Computed values

Within HSE06 (partly with r2SCAN force constants) + T-matrix and Boltzmann transport, Sb incorporated on the C sublattice in 3C-SiC (charge +1, no free-carrier scattering, 1e20 defects/cm³) (remark: the same calculation in r2SCAN missed its lab check on dopants that give free carriers; the defect's scattering is probably a little low; may not be converged in the phonon mesh) is found to have a lattice thermal conductivity at 300 K (with only the defect's force-constant change) of 327 W/(m K). Within r2SCAN meta-GGA, a free-standing 3.05 nm thick (10-10) film of Ru (P63/mmc) (26 atomic layers, both faces Ru-terminated and cut 0.78 Å above the next layer, 300 K, current along [1-210], by projection on atomic spheres) (remark: magnetic here, unlike the bulk, perhaps spuriously; functionals differ widely on its moments) is found to have a share of the ballistic conductance (layer 7 from the top) of 3.5 %, a share of the ballistic conductance (layer 8 from the top) of 3.3 %, a share of the ballistic conductance (layer 9 from the top) of 3.5 %, a share of the ballistic conductance (layer 10 from the top) of 3.6 %, a share of the ballistic conductance (layer 11 from the top) of 3.7 % and a share of the ballistic conductance (layer 12 from the top) of 3.6 %.